| Crystal | Space group | Case | Functional | Remark | Result |
|---|---|---|---|---|---|
| α-cristobalite SiO₂ (101) with silanol number αOH = 4.9 nm⁻² (single silanols) | - | surface O atom (bonded to Si, and to P of the adsorbate; 0.1 Å above the adsorbate-free surface's top heavy atom) beside the adsorbed product of the step O-H* + PO(OMe)3 → O-PO(OMe)2* + MeOH, coverage 0.61 × 10¹⁴ cm⁻² | r2SCAN on r2SCAN+rVV10 geometries | the product may have lower forms | ground-state partial charge on O from Bader analysis -1.59 e; final-state Bader charge of O, including the core-hole charge -0.90 e |
| the gas-phase ligand exchange SiH2ClCH3 + BH3 → SiH3Cl + BH2CH3 | - | - | transition-state theory with Eckart tunneling on ωB97M-V//ωB97X-D3(BJ) | not checked against measurements | log10 P_rxn (per collision, T = 100 °C, high-pressure limit) -13.0; log10 P_rxn (per collision, T = 200 °C, high-pressure limit) -11.3; log10 P_rxn (per collision, T = 300 °C, high-pressure limit) -10.2; log10 P_rxn (per collision, T = 400 °C, high-pressure limit) -9.4 |
| HfN (hafnium nitride) | Fm3̄m, No. 225 | Rh_{N} defect, chemical-potential range limited by precipitation of the pure elements or by vacancies forming spontaneously, without other compounds as competing phases | optB86b-vdW on r2SCAN geometries | not checked against measurements | dissolution energy of Rh from bulk Rh (Hf-rich) 2.75 eV; dissolution energy of Rh from bulk Rh (N-rich) 4.41 eV |
| fluorinated m-HfO₂(1̄11) with 18.3 F/nm² | - | reaction Hf* + 4 F* + 2 SiH4(g) → Hf vacancy + HfH2F2(g) + 2 SiH3F(g) at a top Hf atom (originally bonded to 6 F; already out on the surface, 6.3 Å from its lattice site), rebuilt surface geometry, in-plane cell area 1.31 nm² | r2SCAN+rVV10 | this method missed its lab check on which materials etch; the surface has many rebuilt forms, and lower ones may exist; the surface is metastable, as it has a lower form | energy change of the overall reaction per etched atom 4.79 eV |
| theta-Al₂O₃ | C2/m, No. 12 | Mg_{Al}-Ga_{Al}, charge +1, spin 1, on the Al site with 4 O at a mean 1.77 Å and the Al site with 6 O at a mean 1.93 Å, about C1 symmetry, nucleus: O with 3 Al at 1.77 to 1.87 Å, 2.63 Å from the atom with the most spin | HSE06 hybrid DFT | - | principal component of A(¹⁷O) with the smallest absolute value 0.03 MHz; ¹⁷O principal hyperfine coupling constant (middle by magnitude) 0.05 MHz; ¹⁷O principal hyperfine coupling constant (largest in magnitude) -15.5 MHz; core spin-polarisation contribution to A_iso(¹⁷O) 4.17 MHz |
| hydroxylated hexagonal La₂O₃(0001) with a surface OH concentration of 10.0 × 10¹⁴ cm⁻² | - | surface O atom (bonded to 5 La; 3.3 Å below the adsorbate-free surface's top heavy atom) beside reacted Cl2 (split into 2 × Cl (on La)), coverage 0.83 × 10¹⁴ cm⁻² | HSE06 ΔSCF on r2SCAN+rVV10 geometries | its lab check passed, but had no case like this; one of several forms of this termination; the surface is metastable, as it has a lower form; other products may be lower; a little less sure, as it converged slowly | BE(O 1s) relative to E_vac of the surface prior to adsorption (single-line experimental calibration) 531.67 eV |
| a-HfO₂ (6.7 OH/nm²) | - | reaction O-H* + InMe3 → O-InMe2* + CH4 (first ligand exchange), cell area 1.19 nm² | rev-vdW-DF2//r2SCAN+rVV10 | r2SCAN+rVV10 missed its lab check on barriers; one patch of a glass that a learned potential made | E_act (adsorbed reactants → TS) 0.37 eV; TS energy relative to isolated reactants -0.55 eV; activation barrier for the reverse reaction, starting from the adsorbed products 1.51 eV |
| ZrSi₂ (zirconium silicide) | Cmcm, No. 63 | indium impurity atoms dissolved, chemical-potential range limited by precipitation of the pure elements or by vacancies forming spontaneously, without other compounds as competing phases | RPBE on r2SCAN geometries | not checked against measurements | equilibrium interstitial diffusion activation energy Q in the Zr-rich limit, measured from its lowest-energy site 5.55 eV; equilibrium interstitial diffusion activation energy Q in the Si-rich limit, measured from its lowest-energy site 4.72 eV |
| Ge(110):H, one H on each top Ge atom, after substituting Br for 6.6 H per nm² | - | 1.36 nm² supercell | r2SCAN+rVV10 | this method missed its lab check on level shifts | ΔE_vac vs. the unmodified surface (referenced to the potential deep in the slab) 1.31 eV |
| one P atom on free-standing monolayer h-BN with a four-atom hole (one N and its three neighbours) whose 6 rim atoms are replaced by O | - | where it lands | r2SCAN+rVV10 | - | computed band gap at Γ for a periodic sheet of 68 atoms 3.07 eV |
| amorphous In-Ga-Zn-O (In:Ga:Zn = 4:1:1) | - | O atom (bonded to 4 In; to 3 In without the defect; 3.81 Å from the defect) at an O vacancy (charge 0; the missing O was bonded to 4 In; nearest metals In at 2.0 Å, In at 2.1 Å, In at 2.5 Å, In at 2.7 Å and Ga at 3.4 Å) | LAK on r2SCAN geometries | such values missed their lab check; a learned potential made the glass | ¹⁷O quadrupolar coupling constant C_Q 2.88 MHz |
| gaseous Co(iPr-amd)2 | - | name: bis(N,N'-diisopropylacetamidinato)cobalt | r2SCAN-D4//ωB97X-D3(BJ) | not checked against measurements | adiabatic IP 5.90 eV |
| single interstitial Co atom in a-Al₃O₃N | - | charge q = 0, average of all cells | r2SCAN+rVV10 on r2SCAN geometries | not checked against measurements; a learned potential made the glass; a lower path may be missing; charge or spin leaves the guest in some cells; an electronic state is unsure | diffusion barrier for 10 Å of travel starting at the global-minimum site 1.99 eV |
| transition state of the gas-phase ligand exchange Ru(Me-amd)2(CO)2 + SiH2I2 → Ru(Me-amd)I(CO)2 + SiH2IN(C(CH3)(NCH3))(CH3) | - | singlet path; Me-amd: N,N'-dimethylacetamidinate | ωB97X-D3(BJ) | - | magnitude of the imaginary wavenumber 124 cm-1; r(Ru–Si) for the extra bond linking the two reactants 3.06 Å; MBO(Ru–Si) for the additional bond between reactants 1 and 2 0.15; r(Ru–H) for the extra bond linking the two reactants 2.20 Å; MBO(Ru–H) for the additional bond between reactants 1 and 2 0.13; Hirshfeld group charge Q of the atoms originating from the first reactant 0.42 e |
| reaction MoCp(CO)2(NO)* → MoCp(CO)(NO)* + CO* on Mo(321) precovered with 10.8 O per nm² | - | supercell area of 1.67 nm² | RPBE//rev-vdW-DF2 | - | barrier height from the adsorbed reactant to the transition state 0.76 eV; Ea,app (from the gas-phase reactant) 0.77 eV; coverage-induced shift of the transition-state energy from its clean-surface value, both relative to the gas phase 3.57 eV |
| isolated Pd adatom on the 4H SiC(0001) surface in which each top Si atom carries a single H | - | surface reaction allowed | GGA-PBEsol | the same calculation in r2SCAN+rVV10 missed its lab check; it reacts with the surface, and a lower structure may well be missing | Eb = E_slab + E_atom − E_slab+atom 3.04 eV |
| clean zincblende ZnS(110) | - | etch step CHF3(g) → CHF2 (on 1 S) + F (on 1 Zn) (CHF3 breaking its C-F bond), 1.22 nm² supercell | transition-state theory on HSE06-D3(BJ)//r2SCAN+rVV10 | not checked against measurements | common logarithm of the reaction frequency per free site in s⁻¹ at 25 °C, gas supplied at 1 Torr -25.6; common logarithm of the reaction frequency per free site in s⁻¹ at 250 °C, gas supplied at 1 Torr -13.8; common logarithm of the reaction frequency per free site in s⁻¹ at 600 °C, gas supplied at 1 Torr -7.4; log10 k_ads→TS (s⁻¹) at 25 °C, adsorbed state as reactant -19.5; log10 k_ads→TS (s⁻¹) at 250 °C, adsorbed state as reactant -6.1; log10 k_ads→TS (s⁻¹) at 600 °C, adsorbed state as reactant 1.1 |
| amorphous In-Zn oxide (In:Zn = 1:2) | - | O atom (bonded to 2 In and 2 Zn; 2.71 Å from the defect) at an O vacancy holding one H (charge +1; as H on metal; the missing O was bonded to 4 Zn; nearest metals Zn at 1.9 Å, Zn at 1.9 Å, Zn at 2.0 Å, Zn at 2.5 Å and Zn at 3.5 Å) | HSE06 on r2SCAN geometries | such values missed their lab check; a learned potential made the glass | ¹⁷O quadrupolar coupling constant C_Q 2.71 MHz |
| amorphous In-Ga-Zn-O (In:Ga:Zn = 3:1:1) | - | In atom (bonded to 5 O; 3.73 Å from the defect) at an O vacancy (charge +2; the missing O was bonded to 4 In; nearest metals In at 2.2 Å, In at 2.5 Å, In at 2.6 Å, In at 2.7 Å and In at 3.1 Å) | HSE06 on r2SCAN geometries | such values missed their lab check, which had only other elements; a learned potential made the glass | nuclear quadrupole interaction constant C_Q(¹¹⁵In) -238 MHz |
| bixbyite In₂O₃ | Ia3̄, No. 206 | Fᵢ-Mo_{In}, charge 0, spin 1, on the In site with 6 O at a mean 2.19 Å, about C1 symmetry, nucleus: In with 6 O at 2.17 to 2.22 Å, 3.39 Å from the atom with the most spin | DD-PBE0 on HSE06 geometries | - | NQCC of ¹¹⁵In 165 MHz; spin-up minus spin-down electron count in the atom's Voronoi cell 0.009 electrons |
| hydroxyl-covered wurtzite-type ZnO(0001) bearing 5.6 bridge-bonded OH groups per square nanometer | - | N atom (in C2H7GaNO; bonded to 2 C and Ga, and to Zn of the surface) of the adsorbed product of the step O-Ga(NMe2)2* + H2O → O-Ga(NMe2)(OH)* + HNMe2 (earlier: Ga(NMe2)3 monomer binds at O-H and loses NMe2 as HNMe2), coverage 0.92 × 10¹⁴ cm⁻² | r2SCAN on r2SCAN+rVV10 geometries | the slab has an unscreened polarization field; the product may have lower forms | ground-state partial charge on N from Bader analysis -1.25 e; final-state Bader charge of N, including the core-hole charge -1.19 e; screening electrons gained by the adsorbate with the core hole (Bader count, which overstates charge transfer) 0.29 |
| TS2 for F⁻-mediated Si–N bond cleavage of Si(NH₂)₃–NH₂ in water, a cluster model of Si₃N₄ | - | 3 further explicit waters, etchant at 1 mol/L, associative path; at this point: H transfer | ωB97M-V/SMD//B3LYP-D4 | - | WBI(Si–N_leaving) 0.72; IAO partial charge of the leaving nitrogen atom -1.02 e |
| single Ta atom on suspended monolayer h-BN with a B monovacancy, 6% biaxial tension applied | - | - | r2SCAN+rVV10 | this method missed its lab check | relative energy of the deepest site (zero: adatom on pristine sheet) -11.30 eV; transition-state energy of through-layer migration, adatom on the pristine layer as reference -11.27 eV |
| gaseous YCp2(SiH3) | - | name: bis(cyclopentadienyl)(silyl)yttrium | binary-encounter-Bethe (BEB) theory on G0W0 levels//ωB97X-D3(BJ) | not checked against measurements | total electron-impact ionization cross section at the peak 34.0 Å²; peak position of the electron-impact ionization cross section 66 eV |
| regular Si-N bond near the interface of Si₃N₄ on the polar faces of Al₀.₂₅Ga₀.₇₅N | - | 1.1 Å into the amorphous Si3N4 from interface 2, the N face, (000-1), of Al0.25Ga0.75N against Si3N4, total charge 0, reaction: Si-N + H2O → Si-OH + H-N | r2SCAN meta-GGA | one path at one site in one model; the bonds that change differ from those named; an end point may not be fully relaxed; may include a change elsewhere in the stack; more than one step, with one saddle converged; not checked against measurements | transition-state energy relative to the isolated neutral site and gas-phase H₂O 1.79 eV |
| diamond cubic Si | Fd-3m | Ga on Si's site next to a vacancy of Si, in its lowest form at each charge | HSE06 hybrid DFT | it may have changed its form; a charge isn't stable at this strain | thermodynamic transition level +1/0 above the valence band edge for -2% biaxial strain on (001), in the most stable defect orientation -0.027 eV |
| β-Ga2O3 (C2/m) with B on 1.67% of the Ga sites (6.3×10²⁰ cm⁻³) | - | periodic array of neutral dopants, site beside 4 O, at the undoped r2SCAN lattice, site symmetry m, no spin-orbit coupling | r2SCAN meta-GGA | not checked against measurements; another form is close in energy, and other methods may prefer it | electron–dopant scattering potential (rms matrix element × cell volume) for states 0.56 Å⁻¹ apart and 0.92 eV from the band edge 66 eV Å³ |
| aqueous [Mn(C6H5O2)(H2O)4]⁺ | - | octahedral, sextet, ligand bound by 1 phenolic O and 1 phenolic OH, protonated at coordinated phenolic O; ligand, in any protonation state: catecholate | ωB97M-V/SMD//B3LYP-D4 with no outer waters | - | IAO charge on Mn 1.45 e; intrinsic atomic orbital charge on the catecholate ligand -0.77 e; IAO group charge averaged over the water ligands 0.08 e; highest IAO charge on any H atom 0.434 e; spin population on Mn 4.79 |
| polar orthorhombic Hf₀.₂₅Zr₀.₇₅O₂ (space group 29) with cation-site Sr at 3.12% and compensating O vacancies on 1.56% of the O sublattice | - | unstressed, a single quasi-random Zr₂₄Hf₇SrO₆₃ supercell, uniform P reversal in which polar and spacer layers trade places | DFT-LDA | not checked against measurements | transition-state energy for polarization switching, relative to the initial polar state 47.2 meV per formula unit; E_reversed − E_initial (dopants fixed in place) 21.6 meV per formula unit; spontaneous polarization Ps (half the switched charge along c) 51.5 μC/cm² |
| Ni | - | V_{Ni}-Si_{Ni}, lowest-energy state along the hop path | GGA-PBEsol | a rival form or path lies close; the same calculation in RPBE missed its lab check | relaxation volume ΔV_rel -4.0 Å3 |
| an O vacancy near the interface of amorphous Al2O3 on ZnO(11-20) | - | 5.5 Å into the ZnO from interface 1, total charge +2, reaction: H in the O vacancy + H on a nearby anion → the vacancy + H2 | r2SCAN + harmonic transition-state theory | one path at one site in one model; the reactants have a lower arrangement; only H's modes are counted; no tunnelling; not checked against measurements | H/D KIE for the forward step at 125 °C 3.4; H/D KIE for the forward step at 400 °C 2.2 |
| Al-terminated Al₃Ti(110) slab with one Ir atom substituted for Al in its uppermost atomic plane | - | - | rev-vdW-DF2 | this method missed its lab check on pure metals | ΔE_sub (Ir from Ir(s), Al to Al(s)) -0.06 eV; energy of segregation from the corresponding site 5.4 Å deep to this site (negative if favorable) 0.37 eV |